{"formula": "monoclinic Zn4Se2STe", "sg": "Pm", "case": "+1.5% biaxial strain in the (010) plane, other dimensions held", "xc": "Stillinger-Weber (force field)", "energy relative to the unstrained cell [meV/atom]": 5.736, "mean in-plane stress, positive in tension [GPa]": 2.521}
{"formula": "orthorhombic AlBN2", "sg": "Amm2", "case": "at 4 GPa", "xc": "r2SCAN+rVV10", "calculated band gap [eV]": 3.15}
{"formula": "trigonal WRe3Se2Te6", "sg": "P3m1", "xc": "optB88-vdW", "net moment [μB/atom]": 0.12}
{"formula": "hexagonal Ta3AlC2", "sg": "P6_3/mmc", "case": "+1% biaxial strain in the (0001) plane", "xc": "DFT (PBE)", "lattice constant a [Å]": 3.132, "lattice constant c [Å]": 19.14, "density [g/cm³]": 12.13, "mean distance to the nearest neighbour [Å]": 2.317, "shortest distance from Ta to its first shell of neighbours [Å]": 2.201, "longest distance from Ta to its first shell of neighbours [Å]": 2.233, "lab value": "unstrained Ta3AlC2 (MAX phase, P63/mmc): a = 3.09, c = 19.15 Å; unstrained Ta3AlC2 (P63/mmc): density 12.2 g/cm³ (theoretical density from lattice parameters)"}
{"formula": "ZrTi6N7", "sg": "R-3m", "xc": "DFT (PBE)", "volume [Å³/atom]": 10.0}
{"formula": "Ga5Al3N8", "sg": "Cm", "case": "-0.75% uniaxial strain along [001]", "xc": "DFT (PBEsol)", "lattice constant a [Å]": 11.59, "lattice constant b [Å]": 3.164, "lattice constant c [Å]": 10.84, "density [g/cm³]": 5.119, "mean distance to the nearest neighbour [Å]": 1.908, "shortest distance from N to its first shell of neighbours [Å]": 1.886}
{"formula": "rhombohedral ordered In0.5Ga0.5Se", "sg": "R3m", "xc": "rVV10", "elastic constant C44 [GPa]": 10.34, "Poisson's ratio (Hill average)": 0.270}
{"formula": "orthorhombic Pd5Al3", "sg": "Pbam", "case": "+3% biaxial strain in the (010) plane", "xc": "DFT (PBE)", "density of states within about 0.4 eV of the Fermi level [states/eV per atom]": 0.354}